Computed values

formula & space group & method & spin splitting between the valence band edges [eV] & opposite-spin conduction band edge above the CBM [eV] \\
\hline
Ca2GdMoO6 & P21/c & r²SCAN+U & 1.88 & 0.67 \\
Sr$_2$Cu$_3$O$_4$Cl$_2$ & I4/mmm & r²SCAN+U & 0.58 & 0.03 \\